Computed values

## Cs2Li14Pb3O14 (space group Immm)
r2SCAN meta-GGA results
electron mass (along a): 0.46 m_e
electron mass (along b): 0.72 m_e
electron mass (along c): 0.79 m_e

## Cs3Eu2Cl9 (space group P-3m1)
r²SCAN+rVV10 results
electron mass (in the ab plane): 5.1 m_e
electron mass (along c): 6.9 m_e

## PbZnCl4 (space group I41/amd)
r²SCAN+rVV10 results
electron mass (in the ab plane): 0.92 m_e
electron mass (along c): 2.6 m_e

## C8H8O4F2 (space group P-1)
r²SCAN+rVV10 results
electron mass (at 14° from [1−11]): 0.99 m_e
electron mass (at 19° from [111]): 4.0 m_e
electron mass (at 10° from [10−1]): 12 m_e

## Cs2CePd3F12 (space group R-3m)
r2SCAN meta-GGA results
electron mass (in the ab plane): 19 m_e

## BaBiAlSe4 (space group P21/m)
r²SCAN+rVV10 results
electron mass (along b): 0.41 m_e
electron mass (normal to the ab plane): 1.1 m_e
electron mass (along a): 1.8 m_e

## aluminum oxide (space group Pnnm)
r2SCAN meta-GGA results
electron mass (along c): 0.43 m_e
electron mass (along a): 0.46 m_e
electron mass (along b): 0.52 m_e

## SrCuTeF (space group P4/nmm)
r2SCAN meta-GGA results
electron mass (in the ab plane): 0.26 m_e
electron mass (along c): 1.3 m_e